Calculated properties

- hexagonal ordered Mg₀.₂Zn₀.₈O in P6₃mc: MACE-MPA-0 (machine-learned potential) lowest q = 0 optical phonon frequency ν_opt (minus sign if imaginary) 32.98 cm-1
- tetragonal ordered Cd₀.₂₅Hg₀.₇₅Te in P-4m2, +3% shear strain between [100] and [001]: Stillinger-Weber (force field) lowest q = 0 optical phonon frequency ν_opt (minus sign if imaginary) 37.12 cm-1
- SrCu2O2 in I41/amd, -1.6% biaxial strain in the (001) plane: GGA-PBE lowest q = 0 optical phonon frequency ν_opt (minus sign if imaginary) 55.81 cm-1, mean clamped-ion dielectric constant 5.952, directionally averaged long-wavelength refractive index 2.440
- tetragonal ordered Mo₀.₅W₀.₅O₃ in P4mm, -2.4% biaxial strain in the (001) plane, other dimensions held: GGA-PBE lowest q = 0 optical phonon frequency ν_opt (minus sign if imaginary) -302.4 cm-1
- cubic sodium oxide in Pn-3m: vdW-DF-C09 lowest q = 0 optical phonon frequency ν_opt (minus sign if imaginary) -47.77 cm-1
- zinc-blende Si₀.₅Ge₀.₅ in F-43m, -1% uniaxial strain along [111]: DFT-LDA lowest q = 0 optical phonon frequency ν_opt (minus sign if imaginary) 417.8 cm-1
- CdI2-type tin diselenide: revPBE+D3(BJ) lowest q = 0 optical phonon frequency ν_opt (minus sign if imaginary) 131.9 cm-1
- 2H-silicon, +3% biaxial strain in the (0001) plane: GGA-PBEsol lowest q = 0 optical phonon frequency ν_opt (minus sign if imaginary) 94.27 cm-1
- C in Fd-3m, -1% biaxial strain in the (001) plane: PBE+D3(BJ) lowest q = 0 optical phonon frequency ν_opt (minus sign if imaginary) 1324 cm-1
- rhombohedral HfCs₄GeCl₁₂ in R-3m: GGA-PBEsol lowest q = 0 optical phonon frequency ν_opt (minus sign if imaginary) 25.20 cm-1, mean clamped-ion dielectric constant 2.998, directionally averaged long-wavelength refractive index 1.732
- orthorhombic NiAgF₄ in Cmmm: DFT-LDA lowest q = 0 optical phonon frequency ν_opt (minus sign if imaginary) -44.67 cm-1
- α-nickel(II) sulfide in P6₃/mmc: r²SCAN lowest q = 0 optical phonon frequency ν_opt (minus sign if imaginary) 96.95 cm-1
- KCrP2O7 in C2: PET-OMat-S (machine-learned potential) lowest q = 0 optical phonon frequency ν_opt (minus sign if imaginary) 28.20 cm-1
- cubic CaCNi₃ in Pm-3m: GGA-PBE lowest q = 0 optical phonon frequency ν_opt (minus sign if imaginary) 80.08 cm-1
- rhombohedral Bi in R-3m: GGA-PBEsol lowest q = 0 optical phonon frequency ν_opt (minus sign if imaginary) 65.24 cm-1
- 1T-TiSe2 in P-3m1, at 2 GPa: PBE+D3(BJ) lowest q = 0 optical phonon frequency ν_opt (minus sign if imaginary) 144.0 cm-1
- 1T-TiS2 in P-3m1, +2% biaxial strain in the (0001) plane: GFN1-xTB (tight binding) (remark: doubtful: it relaxed to a cell whose proportions differ from the given one's by over 8%) lowest q = 0 optical phonon frequency ν_opt (minus sign if imaginary) 210.4 cm-1
- tetragonal AlIn₂As₃ in I-4m2: GGA-PBE lowest q = 0 optical phonon frequency ν_opt (minus sign if imaginary) 51.66 cm-1
- anatase TiO2 in I41/amd, +3% biaxial strain in the (001) plane, other dimensions held: GGA-PBEsol lowest q = 0 optical phonon frequency ν_opt (minus sign if imaginary) -59.93 cm-1
- orthorhombic Mo₂TaTi in Imm2: SevenNet-0 (machine-learned potential) lowest q = 0 optical phonon frequency ν_opt (minus sign if imaginary) 99.98 cm-1
- Zn2PtGa in F-43m: SevenNet-0 (machine-learned potential) lowest q = 0 optical phonon frequency ν_opt (minus sign if imaginary) 36.22 cm-1
- SnGePb4 in P3m1: r²SCAN lowest q = 0 optical phonon frequency ν_opt (minus sign if imaginary) 19.25 cm-1
- Ru3NiSi4 in Pm: SevenNet-0 (machine-learned potential) lowest q = 0 optical phonon frequency ν_opt (minus sign if imaginary) 98.53 cm-1
- orthorhombic titanium monosilicide in Cmmm, +0.8% biaxial strain in the (010) plane: GGA-PBEsol lowest q = 0 optical phonon frequency ν_opt (minus sign if imaginary) 156.5 cm-1
- SbB3N4 in Pmm2: GFN1-xTB (tight binding) lowest q = 0 optical phonon frequency ν_opt (minus sign if imaginary) -126.6 cm-1
- trigonal ordered Ge₀.₇₅Si₀.₂₅ in P3m1, -1.5% biaxial strain in the (0001) plane: PET-OMat-S (machine-learned potential) lowest q = 0 optical phonon frequency ν_opt (minus sign if imaginary) 52.22 cm-1
- B1 scandium nitride, +3% biaxial strain in the (001) plane, other dimensions held: GGA-PBEsol lowest q = 0 optical phonon frequency ν_opt (minus sign if imaginary) 206.3 cm-1
- LiI in P63mc, +2.4% biaxial strain in the (0001) plane: GGA-PBE lowest q = 0 optical phonon frequency ν_opt (minus sign if imaginary) 35.36 cm-1, mean clamped-ion dielectric constant 3.117, directionally averaged long-wavelength refractive index 1.766, refractive index difference ne − no 0.017 [experimental value: unstrained LiI (Fm-3m): refractive index = 1.955 (at 589 nm, 298 K); unstrained LiI (phase not stated): electronic permittivity = 3.8 (square of refractive index)]
- orthorhombic Al₄PAs₂Sb in Pmm2: GFN1-xTB (tight binding) lowest q = 0 optical phonon frequency ν_opt (minus sign if imaginary) -28.53 cm-1
- GaAlPSb in Pmm2: GGA-PBEsol lowest q = 0 optical phonon frequency ν_opt (minus sign if imaginary) 72.66 cm-1
- rhombohedral AlAuO₂ in R-3m: DFT-LDA lowest q = 0 optical phonon frequency ν_opt (minus sign if imaginary) 123.1 cm-1, mean clamped-ion dielectric constant 8.926, directionally averaged long-wavelength refractive index 2.988
- orthorhombic Zr₂CaSrO₆ in Imm2: rigid-ion Morse (force field) lowest q = 0 optical phonon frequency ν_opt (minus sign if imaginary) 72.12 cm-1